DFT results

HfZrNb2Si2 in I4mm, (100) slab, slab thickness = 3.8 Å / DFT-PBEsol / E_vac − EF 3.96 eV
SrPd2Au4 in I4/mmm, (100) slab, slab thickness = 7.0 Å / DFT-r2SCAN / E_vac − EF 4.48 eV
ZrTiN in C2/m, (010) slab, slab thickness = 7.9 Å / DFT-PBEsol / E_vac − EF 3.06 eV
TaWGe in P-62m, (10-10) slab, slab thickness = 12.2 Å / DFT-r2SCAN / E_vac − EF 4.60 eV
tolbachite (cupric chloride), nanosheet, 2 layers thick / rev-vdW-DF2 / E_vac − EF 6.72 eV
SrIrSi in P4/nmm, (100) slab, slab thickness = 12.2 Å / HSEsol / E_vac − EF 3.24 eV
IrIn2 in I4/mcm, (101) slab, slab thickness = 6.4 Å / HSE03+SOC / E_vac − EF 4.50 eV
LiYCu2P2 in P-3m1, (10-10) slab, slab thickness = 13.6 Å / optB88-vdW / E_vac − EF 4.48 eV
Hf6N5 in C2/m, (110) surface, 13.7 Å film / AM05 / E_vac − EF 2.87 eV
Cs2TlMnCl6, (110) film, about 8 Å thick (on the ordered crystal's own axes), with Br for the outermost Cl / DFT-r2SCAN / E_vac − EF 5.77 eV
Ba6IrPt in R-3, (11-20) surface, 11.4 Å film / DFT-PBEsol / E_vac − EF 2.24 eV
CaAu3Zn3 in P6_3/m, (0001) slab, slab thickness = 4.2 Å / DFT-PBEsol / E_vac − EF 3.62 eV
CuAuSn in I4/mmm, (100) surface, 8.2 Å film / r²SCAN+SOC (remark: doubtful: the k-mesh, or the interpolation on it, may be too coarse) / E_vac − EF 4.46 eV
YNbSi in I4/mmm, (100) slab, slab thickness = 3.9 Å / HISS / E_vac − EF 3.31 eV
ScAu5 in P-62m, (10-10) slab, slab thickness = 8.6 Å / SG4 / E_vac − EF 4.65 eV
Pd4Au3 in Immm, (010) slab, slab thickness = 7.9 Å / HISS / E_vac − EF 5.27 eV